DFT-PBEsol gives TaMo (space group P4/nmm) an electronic density of states near the Fermi level (within about 0.2 eV) of 0.602 states/eV per atom and a mean carrier speed at the Fermi energy of 7.080 10⁵ m/s.
DFT-PBEsol predicts that wurtzite InN (space group P6₃mc) (biaxially strained by -2.25% in the (0001) plane, cell otherwise fixed) has a mean NN distance of 2.119 Å, a minimum first-shell distance around N of 2.119 Å and a first-shell N bond distance (max.) of 2.130 Å.
PET-MAD-S 1.6 (machine-learned potential) predicts that Cd4SSe2Te (space group P3m1) (P3m1 order with 10% unlike pairs) has a total energy minus that of the P3m1 configuration in which 40% of pairs are unlike of -1.114 meV atom⁻¹.
MACE-MPA-0 (machine-learned potential) predicts that Cd2SSe (space group P3m1) (+3% biaxial strain in the (11-20) plane, other dimensions held) (remark: without LO-TO splitting) has a highest optical phonon frequency at Γ of 217 1/cm.